Simulation summary

PBEsol run on RuB2-type osmium diboride finished: electronic density of states near the Fermi level (within about 0.4 eV) = 0.221 states/eV per atom
LDA run on trigonal Si4Ge3Sn (P3m1), P-for-Sn substitution, sublattice concentration 1/4 finished: electronic density of states near the Fermi level (within about 0.4 eV) = 0.147 states/eV per atom